Calculated properties

compound & symmetry & case & functional & computed band-gap energy [eV] \\
\hline
B2AsP & R3m & 4 + 4 superlattice & r2SCAN & 1.08 \\